Computed values

Within DFT-r2SCAN, neptunium-237 Mössbauer spectra of rhombohedral Na3Y3NpS8 [R-3m] is found to have a δIS (Np, rel. to NpAl2) of -4 mm/s.

tetragonal Ru5GaGe4 [P4/mmm] was studied in DFT-r2SCAN, where its stiffness coefficient c11 equals 428 GPa, its stiffness coefficient c12 equals 136 GPa, its stiffness coefficient c13 equals 135 GPa, its stiffness coefficient c33 equals 422 GPa, its stiffness coefficient c44 equals 32.2 GPa and its stiffness coefficient c66 equals 46.8 GPa.

monoclinic ZrTiIr2Bi2 [Pm] was studied in DFT-r2SCAN, where its ΔHf equals -0.67 eV/atom.

Within r²SCAN+rVV10, rhombohedral TlSbTeSe [R3m] is found to have an in-plane (ab) electron effective mass of 0.13 m₀ and an electron effective mass along c of 0.10 m₀.

monoclinic SrCa(O2)2 [C2/m] was studied in DFT-r2SCAN, where its electron band mass equals 0.75 m₀.

Within r²SCAN+rVV10, monoclinic Pd2Br6Cl [C2/c] is found to have an average volume of palladium atoms by Bader partitioning of 15.5 Å^3, an average volume of bromine atoms by Bader partitioning of 31.4 Å^3 and an average volume of chlorine atoms by Bader partitioning of 28.3 Å^3.

tetragonal Ni8Au [I4/mmm] was studied in DFT-r2SCAN, where its ΔHf equals 0.06 eV/atom.

Within r²SCAN+rVV10 shifted to the HSE06 gap, trigonal RbCaSbBr6 [P312] is found to have a refractive index at 589 nm (E ⊥ c) of 2.05 and a refractive index at 589 nm for light polarized along c of 2.02.

HfAg4 [I4/m] was studied in DFT-r2SCAN, where its unscreened Drude plasma frequency ħω_p equals 3.56 eV, its smallest principal Drude plasma energy ħω_p equals 3.26 eV, its position of the lowest plasmon resonance equals 9.97 eV, its LSPR quality factor −ε′/ε″ (λ = 633 nm) equals 0.27, its solar energy absorption of an opaque layer equals 42 % and its luminous transmittance T_lum for a 10 nm thin film equals 24 %.

Within r²SCAN+rVV10, rhombohedral YScAsTe [R3m] is found to have an average volume per atom of 24.7 Å3/atom.

Within DFT-r2SCAN, tetragonal Ni5RhZn4 [P4/mmm] is found to have a real dielectric function ε1(633 nm) of -13 and an imaginary part of the dielectric constant at a wavelength of 633 nm of 20.

Within DFT-r2SCAN, iridium-193 Mössbauer spectra of orthorhombic Ca2IrO4 [Pbca] is found to have an Ir Mössbauer isomer shift with respect to iridium metal of -1.06 mm/s.

The 193Ir Mössbauer spectrum of TaNiIrPt [I-4m2] was studied in DFT-r2SCAN, where its Ir Mössbauer isomer shift with respect to iridium metal equals 0.58 mm/s.

monoclinic Co2P2O7·2H2O [P21/c] was studied in r²SCAN+U, where its nearest-neighbour bond length d(H–O) equals 0.97 angstrom, its nearest-neighbour bond length d(P–O) equals 1.51 angstrom and its nearest-neighbour bond length d(Co–O) equals 2.04 angstrom.

Within DFT-r2SCAN, tetragonal FeCuAl2 [P4/mmm] is found to have a spectral width of the hyperbolic regime of 0.00 eV and an interband ε2 averaged over 800–2500 nm of 27.

tetragonal CaCu4Si3 [P4/mmm] was studied in DFT-r2SCAN, where its Cu quadrupolar coupling constant CQ (absolute value) equals 10.9 MHz and its Cu NQR frequency ν_NQR (highest line) equals 5.49 MHz.